r²SCAN run on substitutional Cu on Sc sites at the Σ5 (210)[001] STGB in L1₂ Al3Sc, areal solute density 0.89 atoms/nm² (remark: not checked against measurements) finished: segregation energy from the same sort of site in bulk Al3Sc (negative if bound) at the most stable site = -1.24 eV